LiCdTeI (R3m, rhombohedral) | PET-OMat-S+D3(BJ) (machine-learned potential) | elastic constant C44 5.70 GPa | Poisson's ratio (Hill average) 0.367 | longitudinal speed of sound in a polycrystal 2.726 km/s | transverse speed of sound in a polycrystal 1.251 km/s | elastic Debye temperature 130.5 K
Ta2MoN3 (R32, rhombohedral), +1% uniaxial strain along [0001] | HSE06 | calculated band gap 0.00 eV
Sr3AsBi (Pmmn, orthorhombic) | HSE06 | volume 36.5 Å³ per atom
Pb3CdSn2Te6 (Amm2, orthorhombic) | LDA | density of states within about 0.4 eV of the Fermi level 0.171 states/eV per atom
Li2ZnSiSe4 (I-4) | r²SCAN50 | calculated band gap 6.14 eV
BaAu2BP (I4mm, tetragonal) | LDA | density of states within about 0.2 eV of the Fermi level 0.295 states/eV per atom
TaTiMoRh (P4mm, tetragonal) | PBEsol | lowest optical phonon at the zone centre (negative if imaginary) 102.6 cm⁻¹ | resistivity from phonons at 300 K (in the basal plane) 16.76 μΩ cm | resistivity from phonons at 300 K (along c) 31.88 μΩ cm | electron-phonon coupling constant λ 0.226 | electrons' mean free path at 300 K 12.13 nm
BaIrAs2 (R-3m, rhombohedral) | SevenNet-0 (machine-learned potential) (remark: doubtful: it relaxed to a cell whose proportions differ from the given one's by over 8%; without LO-TO splitting) | top optical phonon 173 cm⁻¹
CaRuPb2O6 (R-3, rhombohedral) | BLYP | density of states within about 0.2 eV of the Fermi level 0.346 states/eV per atom | spin polarisation near the Fermi level 45.39 % | largest spin moment on one atom 1.273 μB
Ti3Nb3C4N2 (P4mm) | HSE06 | energy of formation -1.07 eV per atom
CuZnHgBTe4 (I-4, tetragonal) | r2SCAN | mean electron mass 0.09 electron masses
V4GeTe8 (F-43m, cubic) | SevenNet-l3i5 (machine-learned potential) | shear modulus (Hill average) 15.34 GPa | Young's modulus (Hill average) 41.24 GPa | elastic constant C11 60.52 GPa | elastic constant C12 35.82 GPa | elastic constant C44 17.74 GPa | Poisson's ratio (Hill average) 0.344